First-principles data

r2SCAN meta-GGA predicts that Cu1 Fe1 Ga2 Ir2 Ti2 [P-4m2] has a magnetic moment per atom of 0.00 μB per atom.